| Compound | Space group | Functional | Static ε_r |
|---|---|---|---|
| LuSiGeNbO8 | I-4m2 | DFT (r2SCAN) | 15.5 |